Simulation summary

rev-vdW-DF2 run on adatom of chlorine on the (100)-oriented iridium surface, 1.7 Cl atoms/nm², most stable site (remark: the real surface reconstructs, unlike this one) finished: max. host atom displacement = 0.10 Å, elastic energy of the host crystal = 0.11 eV
rev-vdW-DF2 run on adsorbed N atom on NiSi(111) with mixed Ni–Si termination, axes b < a < c, 1.3 N atoms/nm², most stable site finished: max. host atom displacement = 0.35 Å, elastic energy of the host crystal = 0.39 eV
rev-vdW-DF2 run on atomic O on the Ru(0001) surface, the most weakly bound atom of an adsorbed layer of 5.2 O atoms/nm² (3 per cell), with the others left on the surface, most stable site finished: maximum host-atom displacement induced by all O atoms in the cell = 0.03 Å, substrate deformation energy per supercell caused by all its O atoms = 0.08 eV
rev-vdW-DF2 run on atomic Si on the Rh(111) surface, 1.8 Si atoms/nm², most stable site finished: max. host atom displacement = 0.11 Å, elastic energy of the host crystal = 0.13 eV